{"compound": "amorphous InGaZnO4 (cooled at 270 K/ps)", "system": "Ga atom (bonded to 5 O; 3.55 Å from the defect) at an O vacancy holding two H (charge +2; as one H on metal and a hydroxyl; the missing O was bonded to 1 In, 1 Ga and 2 Zn; nearest metals Ga at 1.8 Å, In at 2.1 Å, Zn at 2.4 Å, Zn at 2.5 Å and In at 3.5 Å)", "method": "LAK on r2SCAN geometries", "remark": "such values missed their lab check; a learned potential made the glass", "quadrupole interaction constant C_Q of the ⁷¹Ga nucleus [MHz]": 10.7}